DFT results

Task: estimate the r2SCAN+rVV10 result for BI12Zr6 (No. 148).
Answer: electric field gradient V_zz at Zr 2.48 ×10²¹ V/m², quadrupole asymmetry parameter for zirconium 0.47, unsigned quadrupole coupling constant (QCC) of Zr 10.6 MHz, max. NQR freq. (Zr) 3.04 MHz and electric field gradient V_zz at B 0.00 ×10²¹ V/m²

Task: estimate the DFT-r2SCAN result for Al4CaPt2 (No. 62).
Answer: electric field gradient V_zz at Ca 2.17 ×10²¹ V/m², quadrupole asymmetry parameter for calcium 0.35, unsigned quadrupole coupling constant (QCC) of Ca 2.14 MHz and max. NQR freq. (Ca) 0.454 MHz

Q: What does DFT-r2SCAN give for Ag4AuSn (No. 38)?
A: The electric field gradient V_zz at Sn is 5.68 ×10²¹ V/m² and the quadrupole asymmetry parameter for tin is 0.42.

Q: What does DFT-r2SCAN give for La3AsO3 (C2/m)?
A: The electric field gradient V_zz at As is 2.82 ×10²¹ V/m², the quadrupole asymmetry parameter for arsenic is 0.50, the unsigned quadrupole coupling constant (QCC) of As is 21.2 MHz and the max. NQR freq. (As) is 11.0 MHz.